{"formula": "(1 1 0) InGa2As3 surface", "sg": "Cmc21, No. 36", "case": "8.0 Å film", "xc": "PBEsol", "EA [eV]": 3.8}
{"formula": "SiGe", "sg": "P3m1", "xc": "RPBE", "theoretical max. energy gap near EF [eV]": 0.279, "theoretical HOMO-LUMO energy gap ΔEHL [eV]": 0.279, "experimental value": "Si0.5Ge0.5 (alloy, amorphous): optical gap = 1.43 eV (film, hydrogenated a-Si,Ge:H, about 50 at.% Ge, magnetron sputtered, Tauc plot)"}